- SrAgSi3 (space group I4mm, tetragonal): DFT (PBEsol) resistivity from phonons at 300 K (in the basal plane) 14.40 μΩ cm, resistivity from phonons at 300 K (along c) 68.10 μΩ cm, electron-phonon coupling constant λ 0.452, electrons' mean free path at 300 K 9.627 nm